[r2SCAN] platinum dialuminide (Fm-3m), interstitial H (Hᵢ), lowest-energy site, H coordinated by 1 Pt, relative to gas-phase H₂ (remark: not checked against measurements): heat of solution without zero-point correction = 0.68 eV, dissolution energy including zero-point vibrational energy = 0.70 eV
[r²SCAN+rVV10 on r²SCAN geometries] extra K atom in amorphous fluorosilicate glass (SiOF) with 7% F, net charge +1, Fermi energy at midgap, cell average over ground-state sites (remark: not checked against measurements; the glass is a bond-switching model): formation energy with μ_K = E(bulk K) = -2.74 eV, solution energy with a gas-phase K atom as reference = -3.66 eV
[r²SCAN+rVV10 on rescaled r²SCAN geometries] titanium mononitride (Fm-3m), V_Ti–S complex, S coordination: 2 N, incl. E_f(V_Ti) vs. elemental Ti, S source: S₂ gas (remark: not checked against measurements): heat of solution without zero-point correction = 7.63 eV, solution energy with zero-point vibrational energy (ZPVE) evaluated at the r2SCAN level = 7.67 eV
[r2SCAN] an extra Na atom in amorphous Ru50Ta50, relaxed from the largest voids, mean over sites (remark: not checked against measurements; a learned potential made the glass): formation energy with μ_Na = E(bulk Na) = 2.75 eV, insertion energy at the transition state of the easiest hop, with respect to bulk Na = 4.40 eV
[PBEsol on r²SCAN geometries] scandium trialuminide (Pm-3m), Ag dopant on a Sc site (Ag_Sc) (remark: not checked against measurements): heat of solution of silver (references: bulk Ag and bulk Sc) = 2.77 eV
[r2SCAN] iridium dioxide (P4₂/mnm), interstitial Ru (Ruᵢ) (remark: not checked against measurements): heat of solution of Ru from bulk ruthenium = 4.56 eV
[r²SCAN+rVV10] organosilicate glass (SiCOH) with one methyl group to each Si (modelled as Si22C22O33H66), one N2 molecule, at one cell's lowest site, centred 2.39 Å from the nearest atom of the undisturbed glass, closest contact N to H 2.76 Å (remark: not checked against measurements; the glass is a bond-switching model): solution energy (relative to the free gas, negative if bound) = -0.22 eV, zero-point correction to the dissolution energy = 0.03 eV
[r²SCAN+rVV10 on r²SCAN geometries] a-SiOₓ, x = 1.5, with a single Zn interstitial, net charge +2, Fermi energy at midgap, cell average over ground-state sites (remark: not checked against measurements; the glass is a bond-switching model): formation energy with μ_Zn = E(bulk Zn) = 3.70 eV, solution energy with a gas-phase Zn atom as reference = 2.02 eV
[r²SCAN+rVV10 on rescaled r²SCAN geometries] tantalum heminitride (P-31m), V_Ta–O complex, O coordinated by 5 Ta and 2 N, vacancy formation energy included, O from H₂O releasing H₂, removed Ta referenced to elemental Ta (remark: not checked against measurements): heat of solution without zero-point correction = 1.68 eV, solution energy with zero-point vibrational energy (ZPVE) evaluated at the r2SCAN level = 1.46 eV
[r2SCAN] TaSi2 (P6222), Pt on Ta's site, rich limits set by the pure elements or spontaneous vacancies, ignoring other compounds (remark: not checked against measurements): solution energy of Pt under Ta-rich conditions, relative to bulk Pt = 2.07 eV, solution energy of Pt under Si-rich conditions, relative to bulk Pt = 0.69 eV
[DD-PBE0 on r²SCAN geometries] an extra Ru atom in amorphous SiO2 with one OH group to six Si, charge +1, Fermi level at mid-gap, mean over cells' lowest sites (remark: not checked against measurements; the glass is a bond-switching model; this method may prefer other sites): solution energy with a gas-phase Ru atom as reference = -2.13 eV
[r2SCAN] Ta (Im-3m), O trapped at a vacancy, O next to 5 Ta, including the vacancy's formation, O taken from H2O with release of H2 (remark: not checked against measurements): heat of solution without zero-point correction = 0.52 eV, dissolution energy including zero-point vibrational energy = 0.30 eV
[PBE0-D3(BJ) on r²SCAN+rVV10 geometries] amorphous SiOCN containing 11 atomic percent hydrogen (modeled as Si₄₀O₄₀N₁₈C₁₀H₁₄), one HF molecule, energetically preferred site in one glass model, centered 1.73 Å from the nearest atom of the unperturbed network, closest approach H–N at 1.68 Å (remark: not checked against measurements; the glass is a bond-switching model; for the intact gas, which may also react with the glass): solution energy (relative to the free gas, negative if bound) = -0.56 eV
[HSE06 on r²SCAN geometries] Sn_i in a-SiCN:H ([H] = 39 at.%), net charge +1, Fermi energy at midgap, cell average over ground-state sites (remark: not checked against measurements; the glass is a bond-switching model): solution energy with a gas-phase Sn atom as reference = -0.49 eV
[PBEsol on r²SCAN geometries] Mo₂N (No. 141), silver dopant on a nitrogen site, rich limits from the elemental reference phases or the onset of spontaneous vacancy formation, neglecting secondary compound phases (remark: not checked against measurements; the host's order may not be its lowest; the perfect host can distort, which makes this less sure): solution energy of Ag under Mo-rich conditions, relative to bulk Ag = 7.22 eV, solution energy of Ag under N-rich conditions, relative to bulk Ag = 7.81 eV
[r2SCAN] zirconium mononitride (Fm-3m), Li dopant on a Zr site (Li_Zr), element-rich limits at μi = μi(pure element) or where a vacancy formation energy reaches zero, other compounds neglected (remark: not checked against measurements): solution energy of Li under Zr-rich conditions, relative to bulk Li = 0.62 eV, solution energy of Li under N-rich conditions, relative to bulk Li = -1.60 eV
[PBE0-D3(BJ) on r²SCAN+rVV10 geometries] ordinary-density a-SiO₂ constructed with a bond-switching algorithm, one triplet O2 molecule, most favorable site in one cell, center to nearest glass atom 3.25 Å before insertion, shortest contact after insertion 3.19 Å for O–O (remark: not checked against measurements; the glass is a bond-switching model; the search can miss sites where the gas takes an electron or reacts): solution energy (relative to the free gas, negative if bound) = -0.24 eV
[r²SCAN+rVV10] porous OSG low-k dielectric (SiCOH) with Si:CH3 = 3:2 (represented by Si₂₇C₁₈O₄₅H₅₄), one Ne atom, energetically preferred site in one glass model, centered 2.69 Å from the nearest atom of the unperturbed network, closest approach Ne–H at 2.75 Å (remark: not checked against measurements; the glass is a bond-switching model): solution energy (relative to the free gas, negative if bound) = -0.12 eV, zero-point correction to the dissolution energy = 0.01 eV
[HSE06 on r²SCAN geometries] extra Mg atom in amorphous fluorosilicate glass (SiOF) with 7% F, q = 0, ensemble mean over amorphous models, lowest-energy site in each (remark: not checked against measurements; the glass is a bond-switching model): solution energy with a gas-phase Mg atom as reference = -0.50 eV
[DD-PBE0 on r²SCAN geometries] interstitial Li in amorphous SiBCN containing 8% H, net charge +1, Fermi energy at midgap, cell average over ground-state sites (remark: not checked against measurements; the glass is a bond-switching model; the guest binds to a flaw of the glass in some cells; the glass settled further in some cells): solution energy with a gas-phase Li atom as reference = -3.19 eV
[r2SCAN] additional ruthenium atom in the amorphous Si₂N₂O matrix, net charge -1, Fermi energy at midgap, cell average over ground-state sites (remark: not checked against measurements; a learned potential made the glass; the guest binds to a flaw of the glass in some cells; the glass settled further in some cells): formation energy with μ_Ru = E(bulk Ru) = 2.50 eV, solution energy with a gas-phase Ru atom as reference = -3.77 eV
[HSE06 on r²SCAN geometries] extra La atom in amorphous fluorosilicate glass (SiOF) with 7% F, net charge +1, Fermi energy at midgap, cell average over ground-state sites (remark: not checked against measurements; the glass is a bond-switching model): solution energy with a gas-phase La atom as reference = -5.49 eV
[r²SCAN on r²SCAN+rVV10 geometries] amorphous SiBCN containing 8 atomic percent hydrogen (modeled as Si₂₈B₂₄N₅₄C₈H₁₀), one Ne atom, energetically preferred site in one glass model, centered 3 Å from the nearest atom of the unperturbed network, closest approach Ne–H at 3.00 Å (remark: not checked against measurements; the glass is a bond-switching model): solution energy (relative to the free gas, negative if bound) = -0.07 eV
[r²SCAN on r²SCAN+rVV10 geometries] Al₂SiO₅ (amorphous), one Ar atom, energetically preferred site in one glass model, centered 2.56 Å from the nearest atom of the unperturbed network, closest approach Ar–O at 2.73 Å (remark: not checked against measurements; a learned potential made the glass): solution energy (relative to the free gas, negative if bound) = 0.40 eV
[RPBE on rescaled r²SCAN geometries] Ni3Al (Pm-3m), H trapped at a vacancy of Ni, H next to 5 Ni, including the vacancy's formation, H taken from H2 gas, removed Ni referred to the pure element (remark: not checked against measurements; run without spin, though r2SCAN would give the crystal moments): heat of solution without zero-point correction = 1.01 eV, solution energy with zero-point vibrational energy (ZPVE) evaluated at the r2SCAN level = 1.03 eV
[optB86b-vdW on r²SCAN geometries] ZrC (Fm-3m), interstitial Cu (remark: not checked against measurements): heat of solution of Cu from bulk copper = 4.99 eV
[r²SCAN+rVV10] Si₄₂C₁₀O₆₄ model of amorphous silicon oxycarbide containing 9 at.% carbon and no hydrogen, one Kr atom, energetically preferred site in one glass model, centered 3.49 Å from the nearest atom of the unperturbed network, closest approach Kr–O at 3.49 Å (remark: not checked against measurements; the glass is a bond-switching model): solution energy (relative to the free gas, negative if bound) = -0.33 eV, zero-point correction to the dissolution energy = 0.01 eV
[PBE0-D3(BJ) on r²SCAN+rVV10 geometries] amorphous Ga2O3, one H2O molecule, at one cell's lowest site, centred 2.3 Å from the nearest atom of the undisturbed glass, closest contact H to O 1.68 Å (remark: not checked against measurements; a learned potential made the glass; for the intact gas, which may also react with the glass): solution energy (relative to the free gas, negative if bound) = -0.73 eV
[r²SCAN+rVV10 on rescaled r²SCAN geometries] wolfram (Pm-3n), interstitial O (Oᵢ), most favorable site, O 5-fold coordinated to W, μ_O referenced to H₂O consumed and H₂ formed (remark: the same calculation in r2SCAN missed its lab check on heats of solution): heat of solution without zero-point correction = 2.01 eV, solution energy with zero-point vibrational energy (ZPVE) evaluated at the r2SCAN level = 1.82 eV
[r²SCAN+rVV10 on rescaled r²SCAN geometries] molybdenum hemicarbide (Pbcn), interstitial H (Hᵢ), energetically preferred site, H with 6 Mo and 2 C neighbors, referenced to H₂ gas (remark: not checked against measurements): heat of solution without zero-point correction = 0.16 eV, solution energy with zero-point vibrational energy (ZPVE) evaluated at the r2SCAN level = 0.16 eV
[PBEsol on r²SCAN geometries] additional ruthenium atom in the amorphous Ta₂O₅ matrix, net charge +3, Fermi energy at midgap, cell average over ground-state sites (remark: not checked against measurements; a learned potential made the glass): formation energy with μ_Ru = E(bulk Ru) = 1.42 eV, solution energy with a gas-phase Ru atom as reference = -6.35 eV
[r²SCAN on r²SCAN+rVV10 geometries] hydrogenated amorphous silicon, with 10% H (modelled as H12Si108), one Ar atom, at one cell's lowest site, centred 2.19 Å from the nearest atom of the undisturbed glass, closest contact Ar to H 2.48 Å (remark: not checked against measurements; a learned potential made the glass): solution energy (relative to the free gas, negative if bound) = 0.38 eV